According to MACE-MPA-0 (machine-learned potential), a neutral As interstitial (Asᵢ) in BeNaAs (P6₃/mmc, no. 194) (54-atom host supercell, chemical potentials taken from the elemental phases) has a defect formation energy of 1.17 eV.
According to DFT (PBEsol), a neutral Sr vacancy (14-fold site) in Ba4Sr5Ir (I4/mmm) (30-atom cell, from the pure elements) has a defect formation energy of 1.08 eV.